| Crystal | Theory | Remark | Result |
|---|---|---|---|
| Ni in place of one Ti atom 1.3 Å below the Al-terminated Al3Ti(110) surface | BEEF-vdW on rescaled rev-vdW-DF2 geometries | the same calculation in rev-vdW-DF2 missed its lab check on pure metals | substitutional formation energy referenced to ferromagnetic solid Ni and to solid Ti 1.02 eV; energy of segregation from the corresponding site 4.0 Å deep to this site (negative if favorable) 0.24 eV |
| Sb_Rh in RhAl(110) (Al/Rh-terminated, site depth 2.3 Å) | r²SCAN+rVV10 on rescaled rev-vdW-DF2 geometries | the same calculation in rev-vdW-DF2 missed its lab check on pure metals; metastable, as a structure with a displaced host atom lies over 1 eV lower | reaction energy of Sb-for-Rh substitution by SbH3 gas, with 3/2 H2(g) and solid Rh as by-products 2.79 eV; energy of segregation from the corresponding site 4.3 Å deep to this site (negative if favorable) -1.25 eV |